Calculated properties

When RaHCl in P4/nmm is calculated with time-dependent LDA, the main EELS peak energy (TDDFT) is 23.5 eV.

When orthorhombic MoRe3Al2B4 in Amm2 is calculated with time-dependent LDA, the main EELS peak energy (TDDFT) is 25.4 eV.

When tetragonal RuIr4PtBe4 in P4/mmm is calculated with time-dependent r2SCAN, the main EELS peak energy (TDDFT) is 29.1 eV.

When tetragonal RuRh2Be in P4/mmm is calculated with time-dependent r2SCAN, the main EELS peak energy (TDDFT) is 29.8 eV.